Calculated properties

1. single oxygen vacancy co-decorated with H and F near the amorphous SiO₂/amorphous InGaZnO₄ heterointerface, within non-crystalline SiO₂, 5.6 Å from interface no. 1: HISS (remark: one site in one model; a lower state of another sort isn't counted; not checked against measurements) binding energy (positive if bound) relative to a free H atom and a free F atom (charge +2 before and after) 8.04 eV, binding energy (positive if bound) relative to a free H atom and a free F atom (Fermi level at the VBM of amorphous InGaZnO4) 8.04 eV, binding energy (positive if bound) relative to a free H atom and a free F atom (Fermi level at mid-gap of amorphous InGaZnO4) 8.04 eV, binding energy (positive if bound) relative to a free H atom and a free F atom (Fermi level at the CBM of amorphous InGaZnO4) 8.04 eV
2. O vacancy with added H and F near the interface of monoclinic HfO2(001) on amorphous SiO2, interface 1, 0.2 Å deep in the monoclinic HfO₂: DFT-r2SCAN (remark: one site in one model; a lower electronic state wasn't relaxed; not checked against measurements) binding energy (positive if bound) relative to a free H atom and a free F atom (charge -2 before and after) 9.13 eV
3. regular As-As bond with added H and F near the interface of Al2O3 on As-terminated In0.5Ga0.5As(001), at a depth of 1.2 Å in In₀.₅Ga₀.₅As, measured from interface 1 between its upper As-terminated (001) face and Al₂O₃: DFT-HSE06 (remark: one site in one model; the defect moves or rebonds away from this site; includes a wider rearrangement of the stack; not checked against measurements) binding energy (positive if bound) relative to a free H atom and a free F atom (charge +2 before and after) 7.28 eV